Crystal  Case  Functional  Remark  Isotropic hyperfine parameter a of ¹⁸⁹Os [MHz]
rock-salt magnesia  osmium on the magnesium site (OsMg), charge -1, spin 1/2, about D4h symmetry, nucleus: Os with 6 O at 2.19 to 2.43 Å, part of the defect and with the most spin  HSE  transition-metal guests' couplings missed their lab check; much of the isotropic part may be the PAW potential's error; the PAW potential made test molecules' isotropic parts too large; the orbital term is left out, and may be large; the isotropic part lacks core polarization; in a test radical the isotropic part was over 25% off the all-electron value  877